Computed values

Crystal & Space group & System & Method & Remark & Formation energy from the elements [eV atom⁻¹] & lab value \\
\hline
SnZnTe2 & #8 & - & GGA-PBE & - & -0.32 & - \\
TiWN2 & #25 & - & PET-MAD-S 1.6 (machine-learned potential) & - & -1.20 & - \\
Ta2Si4C3Ge3 & #156 & - & rev-vdW-DF2 & - & 0.31 & - \\
NaMg4Sc & #216 & - & SevenNet-0 (machine-learned potential) & - & 0.10 & - \\
SnSSe & - & atomically thin sheet & GGA-PBEsol & - & -0.38 & - \\
InScN2 & #156 & - & GGA-PBEsol & doubtful: it includes the strain energy of another functional's geometry & -0.88 & - \\
In5GaNAs5 & #156 & - & optB88-vdW & - & -0.01 & - \\
WZr2TaSi4 & Pmmm & - & r²SCAN & doubtful: it includes the strain energy of another functional's geometry & -0.22 & - \\
Sc2GaAl2N5 & #166 & - & GGA-PBEsol & - & -1.37 & - \\
Fe3TeO6 & #146 & - & r²SCAN & doubtful: it includes the strain energy of another functional's geometry & -1.31 & - \\
AgCu3Co2Sn2 & R3m & - & GGA-PBEsol & - & 0.16 & - \\
YBiSc8Ga2N12 & #12 & - & r²SCAN & - & -1.44 & - \\
InGa2BSb4 & #156 & - & GGA-PBE & - & 0.16 & - \\
Mg4ReGa & #216 & - & GGA-PBEsol & - & 0.66 & - \\
rock-salt TaC & Fm-3m & - & GGA-PBEsol & - & -0.67 & formation enthalpy -142.7 kJ/mol (cubic, 298 K) \\
ThHg2 & #194 & - & GGA-PBEsol & - & -0.39 & - \\